Calculated properties

Aurivillius-phase SrBi2Ta2O9 (Cmc21), interstitial F by DFT-r2SCAN => Bader charge of the F atom (defect charge -1) -0.79 e